GGA-PBEsol predicts that Zn<sub>3</sub>MgS<sub>3</sub>Se (space group R3m) (uniaxial [1-100] strain of +1%) has a calculated direct gap E<sub>g</sub>,dir of 1.539 eV.